Calculations on In2Al4N3As3 (space group P3m1) with r2SCAN yield a ΔEf of -0.42 eV/atom.
Calculations on NbSe2 (space group Pa-3) with r2SCAN+D3(BJ) yield an isotropic aggregate VS of 2.319 km/s and a ΘD (elastic) of 279.5 K. Experimentally, NbSe2 (P63/mmc) has a Debye temperature of 210 K.
Calculations on Fe2PdMn6 (space group C2/m) (-0.8% (001) biaxial strain) with MACE-MPA-0 (machine-learned potential) (remark: not the ground state) yield an atomic volume of 11.9 A^3/atom.
With SevenNet-l3i5 (machine-learned potential), we obtain for Mn3AlB4 (space group Pmmm) (remark: doubtful: it relaxed to a cell whose proportions differ from the given one's by over 8%) an atomic volume of 8.6 A^3/atom.
Calculations on V4FeAl2O (space group P-3m1) with HSE06 yield a calculated band-gap energy of 0.00 eV.
Calculations on K2Ga3 (space group I4/mmm) with PBEsol (remark: doubtful: the gap is so narrow that the bands may be inverted) yield a directional harmonic mean hole mass ⟨1/mh*⟩⁻¹ of 0.711 m0.
Calculations on BaMn2PSb (space group I4mm) (ferromagnetic order) with PBEsol yield a mean density of states in a window of roughly ±0.4 eV centred on EF of 0.715 states/eV per atom, a spin polarisation in the vicinity of the Fermi level of -22.99 % and a largest single-site spin moment (m_max) of 1.806 μ_B.
Calculations on MnCo2Al (space group P4/mmm) with PBEsol+DMFT yield a largest lasting magnetic moment of any d shell in the paramagnetic regime of 3.275 μ_B and a largest instantaneous d-shell magnetic moment of 3.489 μ_B.
Calculations on ZnTe (space group P6422) (at 4 GPa) with PBEsol yield a directional harmonic mean hole mass ⟨1/mh*⟩⁻¹ of 0.162 m0. Experiment gives ZnTe (zincblende, F-43m) at ambient pressure a hole mass of 0.68 m_e (300 K).
With LDA, we obtain for BaTaCoO6 (space group P312) (in the BaTaRhO6 lattice) a mean density of states in a window of roughly ±0.2 eV centred on EF of 0.473 states/eV per atom, a spin polarisation in the vicinity of the Fermi level of -99.39 % and a largest single-site spin moment (m_max) of 1.275 μ_B.
Calculations on BaAu2 (space group Cmmm) with BLYP yield a mean density of states in a window of roughly ±0.4 eV centred on EF of 0.368 states/eV per atom, an isotropic shear modulus μ (Hill approximation) of 16.57 GPa, an E_VRH of 44.32 GPa, a Poisson's ratio νH in the Hill approximation of 0.337, a polycrystalline P-wave velocity of 2.683 km/s and an isotropic aggregate VS of 1.330 km/s.
Calculations on NaIn2Br3 (space group C2/c) (ordered C2 structure with 56% unlike-atom pairs) with EV93 yield an electron band mass of 0.46 m0.